| formula | symmetry | case | functional | remark | result | expt. |
|---|---|---|---|---|---|---|
| BiRhRuO6 | P2/c, No. 13 | - | r2SCAN+rVV10 | - | cell volume per atom 12 A^3/atom | - |
| BaZrSe2S | Pnma, No. 62 | - | r2SCAN meta-GGA | - | r2SCAN electronic dielectric constant 7.74 | - |
| MnFeSnSe3 | C2/m | - | r2SCAN+rVV10 | - | cell volume per atom 26 A^3/atom | - |
| TlTcO3 | Pm-3m | j: 0.1, double counting: following, bands: pbesol, kelvin: 600 | PBEsol+DMFT at 600 K with J = 0.1 eV | - | magnetic-ion share of the DMFT DOS at the gap edge where that share is smaller (0 if gapless or if a wide band sets the gap) 0.00 % | - |
| FeIrPd2 | I4/mmm | - | r2SCAN meta-GGA | - | heat of formation 0.0 eV atom⁻¹ | - |
| Al7C | P2/m, No. 10 | - | r2SCAN meta-GGA | - | heat of formation 0.0 eV atom⁻¹ | - |
| hexagonal-diamond Ge | P63/mmc, No. 194 | - | r2SCAN meta-GGA | - | shear modulus G 55 GPa; Young modulus 132 GPa | Ge (Fd-3m): shear modulus = 54.8 GPa, Young's modulus = 128 GPa |
| Mg3Au2Al5 | I4/mmm, No. 139 | - | r2SCAN meta-GGA | - | total magnetic moment per atom 0.0 Bohr magnetons per atom | - |
| Na2CuNiF6 | P21/c, No. 14 | - | r2SCAN meta-GGA | - | heat of formation -2.5 eV atom⁻¹ | - |
| Ga2Ge | Pmma, No. 51 | - | r2SCAN meta-GGA | - | cell volume per atom 20 A^3/atom | - |
| CsSrI3 | Pnma | - | r2SCAN meta-GGA | - | cell volume per atom 48 A^3/atom | - |
| Ti2Ni3Bi3 | P3112, No. 151 | - | r2SCAN+rVV10 | the magnetic order is undecided | largest site-resolved magnetic moment 0.29 Bohr magnetons; spontaneous magnetization 0.01 T; magnitude of the spin polarisation P at the Fermi energy 22 %; magnetic energy difference ΔE = E_other − E_FM (lowest-energy other order) 1 meV per magnetic atom | - |